First-principles data

optB88-vdW on rev-vdW-DF2 geometries gives an ordered monolayer of the carboxylic acid C9H18O2 (R-COOH → RCOO* + ½ H2, R = octyl) on bare tetragonal W2N(001), of the β-Mo2N type (5.46 molecules per nm², 1 per cell) (remark: this kind of calculation missed its lab check; such changes were mostly too negative; noisy by about 0.05 eV) a work function difference (coated minus uncoated) of -1.52 eV.